amorphous InGaZnO4, Zn atom (bonded to 4 O; 3.79 Å from the defect) at an O vacancy holding one H (charge -1; as H on metal; the missing O was bonded to 1 In, 1 Ga and 1 Zn; nearest metals Ga at 1.4 Å, In at 1.7 Å, Zn at 2.2 Å, Zn at 3.3 Å and In at 3.5 Å) by HSE06 on r2SCAN geometries (remark: such values missed their lab check; a learned potential made the glass; metals trap two of the electrons, and in HSE06 such forms are almost never as stable as charge +1) → QCC C_Q for Zn-67 17.6 MHz